Formula & Space group & Case & Method & Remark & Atomic volume [A^3/atom] \\
\hline
tetragonal Cu$_{4}$Ni$_{3}$Ru & P-4m2 & - & DFT-r2SCAN & doubtful & 11.5 \\
hexagonal ZrTi$_{2}$C & P6$_{3}$/mmc & - & PET-OMat-S (machine-learned potential) & - & 15.7 \\
orthorhombic In$_{2}$PtCe & Cmcm & - & DFT-PBEsol & - & 22.0 \\
tetragonal ordered PbMgSe$_{0.5}$Te$_{1.5}$ & P-4m2 & - & PET-OMAD-S (machine-learned potential) & - & 37.0 \\
monoclinic Sn$_{2}$MgO$_{3}$ & C2/m & (001) in-plane biaxial strain of -2% & rev-vdW-DF2 & - & 16.7 \\
tetragonal GaNbZr & I4/mmm & - & PET-OMAD-S (machine-learned potential) & - & 18.5 \\
Hf3MoN3 & R3m & at 6 GPa & DFT-PBEsol & - & 12.1 \\
orthorhombic Ba$_{2}$HgAsBi & Cmc2$_{1}$ & - & DFT-PBEsol & - & 34.8 \\